Simulation summary

| Formula | Space group | Theory | Result |
|---|---|---|---|
| K2B4O5(OH)4·H2O | No. 2 | r2SCAN | C11 59.9 GPa; C12 22.9 GPa; C13 24.8 GPa; C22 56.0 GPa; C23 19.5 GPa; C33 56.3 GPa |
| Y2Mg3Ag2 | No. 12 | r2SCAN | resistivity–mean free path product along the worst axis 28.4 ×10⁻¹⁶ Ω m² |
| Fe3O2F4 | No. 5 | r2SCAN+U | net magnetization 0.11 T |
| Cd4Al6O12Te | I-43m | r2SCAN | shear modulus G 33.8 GPa; elastic modulus 91.6 GPa; ν 0.36; density ρ 4.27 g cm⁻³; K 107 GPa; universal anisotropy index A^U 0.31 |
| ordered Ga0.5Al0.5Se | No. 140 | r2SCAN | computed VBM–CBM gap 0.32 eV |
| Ba4InPu3O12 | P-1 | r2SCAN+U | 5p orbital population per Ba atom (occupied states) 5.9; barium 5p band centre (filled states only, valence band top at zero) -11.94 eV; 5s orbital population per In atom (occupied states) 0.6; indium 5s band centre (filled states only, valence band top at zero) -5.44 eV; 5p orbital population per In atom (occupied states) 0.8; indium 5p band centre (filled states only, valence band top at zero) -3.61 eV |
| Nb3Mn4Al | P4/mmm | r2SCAN | principal EFG component Vzz at the Al site -0.67 ×10²¹ V/m²; (Vxx − Vyy)/Vzz at the Al site 0.00; Al NQCC (absolute value) 2.36 MHz; maximum aluminum nuclear quadrupole resonance (NQR) frequency 0.708 MHz |
| Al2CrO5 | No. 15 | r2SCAN+U | density of states effective mass for electrons 4.5 m0; Nc at 300 K 2.4e+20 per cm³; energy offset of the next same-spin conduction band 0.00 eV; separation between Ec↑ and Ec↓ 1.79 eV; effective hole mass 3.5 m0; valence band DOS mass 5.4 m0 |
| HfMo3 | Immm | r2SCAN | resistivity–mean free path product along the worst axis 12.4 ×10⁻¹⁶ Ω m² |
| rocksalt cerium mononitride | - | r2SCAN | net magnetization 0.25 T; spin polarisation at the Fermi level 66 % |
| Sc6Ru7Al16 | Fm-3m | r2SCAN | ε2^inter(3 eV) 9.6; ε2^inter(5 eV) 8.2 |
| C7H14Cl2N4O2Zn | No. 2 | r2SCAN+rVV10 | shear modulus G 5.2 GPa; elastic modulus 13.5 GPa; ν 0.31; density ρ 1.78 g cm⁻³; K 11.3 GPa; universal anisotropy index A^U 3.7 |